At the optB88-vdW//rev-vdW-DF2 level, the reaction Cu(acac)2* + H* → Cu(acac)* + Hacac* on Cu(111) (Hacac: acetylacetone (enol), acac: acetylacetonate) (remark: this method puts whole depositions too far uphill) shows a reaction energy relative to isolated adsorbed species, without coadsorbate interactions of -0.08 eV. According to rev-vdW-DF2, the surface reaction NH_ad → H_ad + N_ad on Mo(110) in the presence of 7.1 coadsorbed NH per nm² (1.12 nm² of surface per periodic cell) (remark: not checked against measurements; the layer rearranges into a higher form than its reference, and a lower one may exist; the layer has a lower arrangement that the search missed; the search may have missed a lower arrangement of the layer) has a reaction energy relative to isolated adsorbed species, without coadsorbate interactions of -0.33 eV. According to RPBE//rev-vdW-DF2, the reaction SiH3F* → SiH2F* + H* on Si-terminated CoSi2(111) (remark: not checked against measurements) has a reaction energy relative to isolated adsorbed species, without coadsorbate interactions of -0.81 eV. At the RPBE//rev-vdW-DF2 level, the reaction SiI2OC(CH3)(CHC(CH3)(O))* → acac* + SiI2* on Si-terminated MnP-type RhSi(011) (axes b < a < c) (acac: acetylacetonate) (remark: not checked against measurements) shows a reaction energy relative to isolated adsorbed species, without coadsorbate interactions of 0.32 eV. According to HSE06-D3(BJ)//r²SCAN+rVV10, the etch step *ZrBr + HBr(g) → *ZrBr-Br + H (on 1 O) (HBr splitting its H-Br bond; once the site has reacted with 1 HBr) on m-ZrO₂(-111), clean surface (simulation cell with a 1.33 nm² cross-section parallel to the surface) (remark: not checked against measurements; other bonds change too; the product isn't quite the equation's) has a reaction energy relative to the separated reactants of -1.26 eV. At the RPBE//rev-vdW-DF2 level, the surface step CH₃C(CH₂)O* + O* → CH₃C(CH)O* + OH* on the (0001) face of ruthenium (remark: not checked against measurements) shows a reaction energy relative to isolated adsorbed species, without coadsorbate interactions of 0.14 eV. At the optB88-vdW//rev-vdW-DF2 level, the surface step SiCl₃CH₃(ads) → CH₃(ads) + SiCl₃(ads) on CsCl-structured RuSi(110) with mixed Ru/Si termination (remark: not checked against measurements) shows a reaction energy relative to isolated adsorbed species, without coadsorbate interactions of -0.35 eV. At the optB88-vdW//rev-vdW-DF2 level, the dissociation of adsorbed CHOH into adsorbed COH and H on the Al/Ni-terminated NiAl(110) surface (remark: not checked against measurements) shows a reaction energy relative to isolated adsorbed species, without coadsorbate interactions of 0.11 eV. At the r²SCAN+rVV10 level, the reaction [C6H6N]* + MoCl5 → Cl* + [C6H6N]MoCl4 at a full inhibitor layer of aniline (bound by aniline + OH* → C6H6N* + H2O; 4.2 per nm²) on amorphous HfO₂ with 6.7 OH per 100 Å² of surface (cell footprint 1.19 nm²) (remark: not checked against measurements; one patch of a glass that a learned potential made) shows an energy of the adsorbed products relative to the separated reactants of -1.84 eV. According to optB88-vdW//rev-vdW-DF2, the reaction CH3O* → CH3* + O* on Al-terminated Al3Ta(110) (remark: not checked against measurements) has a reaction energy relative to isolated adsorbed species, without coadsorbate interactions of -0.89 eV. At the optB88-vdW//rev-vdW-DF2 level, NHNH* dissociation to 2 NH* on the Hf/N termination of HfN(100) (remark: not checked against measurements; the program warned about an electronic state) shows a reaction energy relative to isolated adsorbed species, without coadsorbate interactions of -0.64 eV. According to optB88-vdW//rev-vdW-DF2, the reaction MoO2Cl2* + SiCl3* → MoO2Cl* + SiCl4* on Si-terminated hexagonal MoSi2(10-11) (remark: this method puts whole depositions too far uphill) has a reaction energy relative to isolated adsorbed species, without coadsorbate interactions of 0.26 eV. At the RPBE//rev-vdW-DF2 level, the splitting of surface-bound SiH₃Br into adsorbed SiH₃ and one bromine adatom on the silicon-terminated (111) face of C54-structure TiSi₂ precovered with 17.6 extra silicon atoms per square nanometer (1.36 nm² of surface per periodic cell) (remark: not checked against measurements; the surface itself rearranges; the layer rearranges into a lower form than its reference; the layer has a lower arrangement that the search missed; the search may have missed a lower arrangement of the layer) shows a reaction energy relative to isolated adsorbed species, without coadsorbate interactions of -1.45 eV. According to optB88-vdW//r²SCAN+rVV10, the reaction N-H* + Ru(tmm)(CO)3 → N-Ru(CO)3(tmm·H)* (Ru(tmm)(CO)3 = tricarbonyl(trimethylenemethane)ruthenium) at a full inhibitor layer of hexafluoroacetylacetone (enol) (bound by Hhfac + NH2* → C5HO2F6* + NH3; 1.7 per nm²) on NH₂/NH-terminated amorphous Si₃N₄ (4.3 NH₂/nm², 4.3 NH/nm²) (cell footprint 1.16 nm²) (remark: not checked against measurements; its edge-sharing tetrahedra may be unusually reactive; one patch of a glass that a learned potential made; the slab has a lower form) has an energy of the adsorbed products relative to the separated reactants of 0.89 eV. At the r²SCAN+rVV10//rev-vdW-DF2 level, the reaction CHOH* → CH* + OH* on Si/Ti-terminated Ti5Si3(0001) (remark: not checked against measurements; run without spin, with rev-vdW-DF2's change with spin added; the program warned about an electronic state) shows a reaction energy relative to isolated adsorbed species, without coadsorbate interactions of -2.54 eV. At the optB88-vdW//r²SCAN+rVV10 level, the reaction AlEt3 → AlEt2* + Et* (AlEt3 = triethylaluminium) on bare W(110) slab (cell footprint 1.13 nm²) (remark: not checked against measurements) shows an energy of the adsorbed products relative to the separated reactants of -2.59 eV. At the rev-vdW-DF2 level, the surface reaction cyclo[CH(CH₃)CH₂CH₂CH₂CH₂](ads) → cyclo[C(CH₃)CH₂CH₂CH₂CH₂](ads) + H(ads) on Ir(111) (remark: not checked against measurements) shows a reaction energy relative to isolated adsorbed species, without coadsorbate interactions of 0.02 eV. At the r²SCAN+rVV10 level, the reaction C3H9Si* + H2 → C3H10Si + H* at a full inhibitor layer of (dimethylamino)trimethylsilane (bound by SiMe3(NMe2) + H* → SiC3H9* + C2H7N; 2.7 per nm²) on amorphous WO₃ with 4.1 × 10¹⁴ OH/cm² (model of W native oxide) (cell footprint 1.46 nm²) (remark: this method missed its lab check on layers' densities and losses; one patch of a glass that a learned potential made) shows an energy of the adsorbed products relative to the separated reactants of 1.17 eV, an energy of the separated products relative to the separated reactants of 1.56 eV and an E_des of the gaseous product of 0.39 eV. According to rev-vdW-DF2, the reaction Ir(Me-amd)(CO)2* → Ir(CH3NC(CH3)NCH2)(CO)2* + H* on Al/Ir-terminated IrAl(110) (Me-amd: N,N'-dimethylacetamidinate) (remark: this method puts whole depositions too far uphill) has a reaction energy relative to isolated adsorbed species, without coadsorbate interactions of -0.12 eV. At the rev-vdW-DF2//r²SCAN+rVV10 level, the reaction Cl* + H* → HCl(g) (recombinative desorption; both atoms leave one Ge atom) with both atoms from the first of two neighbouring top atoms that aren't dimerised (GeH-Cl and GeH-H) on otherwise H-covered Ge(001)-2×1 at ε∥ = −1.5% (cell cross-section 2.48 nm² parallel to the surface) (remark: not checked against measurements) shows a reaction energy ΔE_r to the isolated products of 1.15 eV, an energy change of reaction up to the adsorbed products of 0.97 eV and a desorption energy of the gas-phase product of 0.18 eV. According to r²SCAN+rVV10//rev-vdW-DF2, the reaction AlCl3* → AlCl2* + Cl* on Al-terminated RuAl(100) (remark: this method puts whole depositions too far uphill) has a reaction energy relative to isolated adsorbed species, without coadsorbate interactions of 0.65 eV. At the optB88-vdW//rev-vdW-DF2 level, the PtSi(011) surface reaction cyclo[CH₂CH₂CH₂CH₂CH]* → cyclo[CH₂CH₂CH₂CHCH]* + H* (silicon termination, unit cell with b < a < c) (remark: not checked against measurements) shows a reaction energy relative to isolated adsorbed species, without coadsorbate interactions of -0.23 eV. At the rev-vdW-DF2 level, Si–hfac bond cleavage on Rh(111) (SiOC(CF₃)(CHC(CF₃)(O))* → hfac* + Si*) (hfac: hexafluoroacetylacetonate) (remark: not checked against measurements) shows a reaction energy relative to isolated adsorbed species, without coadsorbate interactions of 0.31 eV. At the rev-vdW-DF2 level, the reaction AlH(Cp)* → Al(Cp)* + H* on Al-terminated Al3Ti(110) (remark: this method puts whole depositions too far uphill) shows a reaction energy relative to isolated adsorbed species, without coadsorbate interactions of 0.02 eV. According to optB88-vdW//rev-vdW-DF2, the reaction of adsorbed Al(CH₃CH(CH₂)CH₃) with adsorbed H to form adsorbed Al and adsorbed CH₃CH(CH₃)CH₃ on the Al/Sc-terminated Al₃Sc(111) surface (remark: this method puts whole depositions too far uphill) has a reaction energy relative to isolated adsorbed species, without coadsorbate interactions of 0.12 eV. According to optB88-vdW//r²SCAN+rVV10, the reaction [C4H7O2]* + HfCl4 → Cl* + [C4H7O2]HfCl3 at a full inhibitor layer of butanoic acid (bound by nPrCOOH + OH* → C4H7O2* + H2O; 3.4 per nm²), less one molecule per cell, on amorphous SiO₂ with 4.1 OH per 100 Å² of surface (cell footprint 1.45 nm²) (remark: not checked against measurements; one patch of a glass that a learned potential made; the separated products may be too high; the slab has a lower form) has an energy of the separated products relative to the separated reactants of 0.74 eV. At the optB88-vdW//r²SCAN+rVV10 level, the reaction RuCp2 → Ru(C5H5)* + C5H5* (RuCp2 = bis(cyclopentadienyl)ruthenium) on Cu₂O(100) with bridging OH at an areal density of 5.6/nm², standing in for copper's native oxide (cell footprint 1.43 nm²) (remark: not checked against measurements) shows an energy of the adsorbed products relative to the separated reactants, with surface annealing of 1.57 eV. At the r²SCAN+rVV10//rev-vdW-DF2 level, the reaction CHCCHCC* → CCCHCC* + H* on Sc/Si-terminated ScSi(010) (axes c < a < b) (remark: not checked against measurements) shows a reaction energy relative to isolated adsorbed species, without coadsorbate interactions of 0.06 eV. At the r²SCAN+rVV10 level, the etch step F2(g) → F (on a further Si) + F (on its neighbour Ge and the site's own Ge), with the surface's Ge-Ge (the named bond) parted (the first reaction of F2 near the Ge-Ge back bond of (*Ge)2(*SiH)GeH) on Si₀.₅Ge₀.₅(100)-2×1 capped with one H per dimer atom (simulation cell with a 1.22 nm² cross-section parallel to the surface) (remark: not checked against measurements; one random arrangement of the alloy) shows a reaction energy relative to the separated reactants of -5.19 eV. According to optB88-vdW//rev-vdW-DF2, scission of surface-bound Rh(C₂H₅)F into surface-bound RhF and C₂H₅ on the Al/Rh termination of RhAl(110) (remark: this method puts whole depositions too far uphill) has a reaction energy relative to isolated adsorbed species, without coadsorbate interactions of 0.71 eV. At the HSE06-D3(BJ)//r²SCAN+rVV10 with a ωB97M-V cluster correction level, the etch step (*Si)2(*SiH)SiH + H(g) → (*Si)2SiH2 + *SiH• (H• breaking the Si-Si dimer bond; biaxially strained by -2%) on Si(100)-(2×1):H with one H per dimer atom (computational cell spanning 1.14 nm² in the surface plane) (remark: not checked against measurements) shows a product energy relative to the separated reactants of -1.26 eV. At the PBE0-D3(BJ) on r²SCAN+rVV10 geometries level, the reaction Si-CH3 + H2O → Si-OH + CH4 of one molecule with one Si-CH3 bond in organosilicate glass (SiCOH) with one methyl group to three Si (modelled as Si30C10O55H30) (lowest found in a search over such bonds) (remark: the same calculation in r2SCAN+rVV10 missed its lab check on reaction energies; the glass is a bond-switching model) shows an energy of reaction (referenced to the free gas and pristine glass, with the byproduct desorbed to the gas phase, negative when favorable) of -1.30 eV.